DFT results

| crystal | system | theory | remark | ΔE_rxn (species adsorbed separately) [eV] |
|---|---|---|---|---|
| the reaction Ru(hfac)2* + O* → Ru(hfac)* + CF3C(O)2CHC(CF3)O* on Ru(0001) | hfac: hexafluoroacetylacetonate | RPBE//rev-vdW-DF2 | this method puts whole depositions too far uphill | 1.11 |